* Li₂TcBr₆ [#148]: r²SCAN+rVV10 density 4.33 g/cm³, energy above competing phases -34 meV/atom, cohesive energy 3.21 eV/atom
* RhSbSe [#29]: r²SCAN+D4 magnetic moment 0.0 μB/atom
* PrNi₂Si₂ [#139]: DFT-PBE density 6.50 g/cm³, states at Fermi level 0.67 per eV per atom
* Bi₂SiO₄Cl₂ [#15]: r²SCAN+rVV10 magnetic moment 0.0 μB/atom